Q: What does r2SCAN+rVV10//rev-vdW-DF2 give for the reaction Ti(N(CH3)2)2Cl2* → Ti(N(CH3)2)2Cl* + Cl* on Si-terminated C54-TiSi2(111) precovered with 17.6 Ti per nm² (1.36 nm² cell) (remark: the same calculation in rev-vdW-DF2 missed its lab check on clean surfaces' barriers; the program warned about an electronic state; an adsorbed state may be short-lived; it may split as it lands)?
A: The forward activation barrier from the adsorbed reactant is 0.20 eV.

Task: estimate the r2SCAN+rVV10//rev-vdW-DF2 result for the reaction Al(CH3CH(CH2)CH3)Br2* → Al(CH3CH(CH2)CH3)Br* + Br* on Al-terminated D023-ZrAl3(110) (remark: the same calculation in rev-vdW-DF2 missed its lab check).
Answer: forward activation barrier from the adsorbed reactant 0.05 eV and E_TS − E(gas-phase reactant) -2.21 eV

Task: estimate the RPBE//rev-vdW-DF2 result for the reaction Ir(C2H4)2(Cp)* → Ir(C2H4)(Cp)* + C2H4* on Ir(111) precovered with 5.0 O per nm² (slab cell with a surface area of 1.61 nm²) (remark: the reactant is unbound in this method, so this means little).
Answer: forward activation barrier from the adsorbed reactant 1.58 eV

Q: What does RPBE//rev-vdW-DF2 give for the reaction Ti(N(CH3)2)2Cl2* → Ti(N(CH3)2)2Cl* + Cl* on Al-terminated γ-TiAl(110) precovered with 7.3 Cl per nm² (slab cell with a surface area of 1.37 nm²) (remark: the surface itself rearranges; the layer rearranges into a lower form than its reference; the layer has a lower arrangement that the search missed; the saddle has no imaginary mode on a rigid slab; counts from the reactant's rearranged layer; the top may be too high, as its layer is in a higher form than the reactant's; the search may have missed a lower arrangement of the layer; may include a further rebuilding of the surface; the layer is metastable; the reactant is unbound in this method, so this means little)?
A: The forward activation barrier from the adsorbed reactant is 2.78 eV.

Q: What does r2SCAN+rVV10//rev-vdW-DF2 give for the reaction CH3CH2I* → CH3CHI* + H* on Rh(111) precovered with 1.9 (Cp) per nm² (1.57 nm² cell) (remark: the same calculation in rev-vdW-DF2 missed its lab check on clean surfaces' barriers; only an estimate, as no saddle converged; the slab's lower magnetic state isn't used; a reactant or product has no intact minimum; further bonds break past the saddle)?
A: The forward activation barrier from the adsorbed reactant is 0.30 eV.

Q: What does optB88-vdW//rev-vdW-DF2 give for the reaction CH3N(CH3)CH2CH2NCH3* → CH3N(CH3)CH2CHNCH3* + H* on Al-terminated Ni2Al3(10-11) (remark: the same calculation in rev-vdW-DF2 missed its lab check)?
A: The forward activation barrier from the adsorbed reactant is 1.37 eV.

Q: What does optB88-vdW//rev-vdW-DF2 give for CH₂C(O)CHC(CH)O* dissociation into CH₂C(O)CHCO* and CH* on Pt(111) (remark: the same calculation in rev-vdW-DF2 missed its lab check)?
A: The forward activation barrier from the adsorbed reactant is 0.91 eV.

Q: What does r2SCAN+rVV10//rev-vdW-DF2 give for the reaction cyclo[CH(SiI2)CHCHCHCH]* → cyclo[CH(SiI)CHCHCHCH]* + I* on Si-terminated Mo5Si3(110) (remark: the same calculation in rev-vdW-DF2 missed its lab check; only an estimate, as no saddle converged)?
A: The forward activation barrier from the adsorbed reactant is 0.16 eV.

Q: What does optB88-vdW//rev-vdW-DF2 give for the reaction Al(dmap)I* → Al(dmap)* + I* on Al/Cu-terminated θ-CuAl2(101) (dmap: 1-dimethylamino-2-propoxide) (remark: the same calculation in rev-vdW-DF2 missed its lab check)?
A: The forward activation barrier from the adsorbed reactant is 0.32 eV.

Task: estimate the RPBE//rev-vdW-DF2 result for the reaction Si3H8* → SiH3SiH2* + SiH3* on Ni-terminated δ-Ni2Si(100) (axes b < a < c) precovered with 5.7 CO per nm² (slab cell with a surface area of 1.05 nm²) (remark: the layer rearranges into a higher form than its reference, and a lower one may exist; it may split as it lands; the barrier may be too high, as the path starts above the reactants' lowest state).
Answer: forward activation barrier from the adsorbed reactant 1.38 eV

Task: estimate the RPBE//rev-vdW-DF2 result for the reaction SiH4* → SiH3* + H* on Si-terminated CoSi2(111) precovered with 2.7 (Cp) per nm² (1.49 nm² cell) (remark: the barrier may be too high, as the path starts above the reactants' lowest state; the layer rearranges into a higher form than its reference, and a lower one may exist; the search may have missed a lower arrangement of the layer; the saddle is mainly another motion than the bond's breaking; the reactant is unbound in this method, so this means little).
Answer: forward activation barrier from the adsorbed reactant 0.64 eV

Task: estimate the optB88-vdW//rev-vdW-DF2 result for CH₃CH₂OH* → CH₃CH₂O* + H* on Mo(110) precovered with 10.7 CO/nm² (slab cell with a surface area of 1.12 nm²) (remark: the same calculation in rev-vdW-DF2 missed its lab check on clean surfaces' barriers).
Answer: forward activation barrier from the adsorbed reactant 0.50 eV, activation barrier for the back reaction starting from separately adsorbed products 1.50 eV and E_TS(covered) − E_TS(clean), both relative to the gas phase 0.74 eV

Task: estimate the optB88-vdW//rev-vdW-DF2 result for the reaction Ru(C6H6)(chd)* → Ru(C6H6)* + chd* on Ru(10-15) precovered with 11.8 H per nm² (1.69 nm² cell, chd: 1,3-cyclohexadiene) (remark: the same calculation in rev-vdW-DF2 missed its lab check on clean surfaces' barriers; an adsorbate's ring lies on the surface, and has nearly left its metal; DFT didn't follow the whole path).
Answer: forward activation barrier from the adsorbed reactant 0.34 eV

Q: What does rev-vdW-DF2 give for the decomposition of *CHCC to *CH and *C2 over ScSi(010) terminated by both Sc and Si (lattice constants c < a < b) (remark: this method missed its lab check)?
A: The forward activation barrier from the adsorbed reactant is 1.37 eV.

Task: estimate the r2SCAN+rVV10//rev-vdW-DF2 result for the reaction Al(CH3CH(CH2)CH3)2(acac)* → Al(CH3CH(CH2)CH3)2* + acac* on Al/Cu-terminated η2-CuAl(001) (axes b < c < a) (acac: acetylacetonate) (remark: the same calculation in rev-vdW-DF2 missed its lab check; only an estimate, as no saddle converged).
Answer: forward activation barrier from the adsorbed reactant 1.59 eV and E_TS − E(gas-phase reactant) -0.99 eV

Task: estimate the r2SCAN+rVV10//rev-vdW-DF2 result for the reaction cyclo[CH(SiCl3)CHCHCHCH]* → cyclo[CH(SiCl2)CHCHCHCH]* + Cl* on Si/Ti-terminated Ti5Si3(0001) (remark: the same calculation in rev-vdW-DF2 missed its lab check; run without spin, with rev-vdW-DF2's change with spin added; the program warned about an electronic state).
Answer: forward activation barrier from the adsorbed reactant 0.58 eV and E_TS − E(gas-phase reactant) -1.81 eV

Task: estimate the r2SCAN+rVV10//rev-vdW-DF2 result for SiH₂* → SiH* + H* on the Si-terminated tetragonal MoSi₂(112) surface (remark: the same calculation in rev-vdW-DF2 missed its lab check).
Answer: forward activation barrier from the adsorbed reactant 0.65 eV

Q: What does RPBE//rev-vdW-DF2 give for AlH(CH₃)₂* → AlH(CH₃)* + CH₃* over NiAl(110) terminated by Al and Ni, acac precoverage 2.4 nm⁻² (1.64 nm² cell, acac: acetylacetonate) (remark: an adsorbed state may be short-lived)?
A: The forward activation barrier from the adsorbed reactant is 0.50 eV.

Task: estimate the rev-vdW-DF2 result for SiH₄* → SiH₃* + H* on a CoSi(100) slab (Co/Si-terminated) with a preadsorbed EtCp coverage of 1.9 nm⁻² (slab cell with a surface area of 1.56 nm²) (remark: this method missed its lab check on clean surfaces' barriers; it may split as it lands; the saddle has no imaginary mode on a rigid slab; the saddle is mainly another motion than the bond's breaking).
Answer: forward activation barrier from the adsorbed reactant 0.10 eV

Task: estimate the rev-vdW-DF2 result for the SiCl₄* → SiCl₃* + Cl* step on a NiSi(111) slab with Ni/Si termination and 1.9 acac per nm² already adsorbed (1.54 nm² cell, acac: acetylacetonate) (remark: this method missed its lab check on clean surfaces' barriers; the barrier may be too low, as DFT didn't follow the whole path).
Answer: forward activation barrier from the adsorbed reactant 0.82 eV and E_TS − E(gas-phase reactant) 0.31 eV

Q: What does r2SCAN+rVV10//rev-vdW-DF2 give for CH₃CH(ads) → CH₃(ads) + CH(ads) on mixed-terminated (Al/Ru) RuAl(110) (remark: the same calculation in rev-vdW-DF2 missed its lab check; the slab's lower magnetic state isn't used)?
A: The forward activation barrier from the adsorbed reactant is 1.06 eV.

Task: estimate the RPBE//rev-vdW-DF2 result for bromine transfer from adsorbed SiBr₃N(CH₃)₂ to the Si-terminated HfSi(210) surface (b < c < a setting) to form adsorbed SiBr₂N(CH₃)₂ (remark: the saddle is mainly another motion than the bond's breaking; the reactant is unbound in this method, so this means little).
Answer: forward activation barrier from the adsorbed reactant 0.38 eV

Q: What does RPBE//rev-vdW-DF2 give for the reaction HfHCpN* → HfHN* + (Cp)* on Hf/N-terminated HfN(100) (remark: DFT didn't follow the whole path)?
A: The forward activation barrier from the adsorbed reactant is 1.65 eV.

Task: estimate the r2SCAN+rVV10//rev-vdW-DF2 result for the reaction Mo(NH3)(CO)4* → Mo(NH2)(CO)4* + H* on Mo/N-terminated β-Mo2N(001) (remark: the same calculation in rev-vdW-DF2 missed its lab check).
Answer: forward activation barrier from the adsorbed reactant 1.21 eV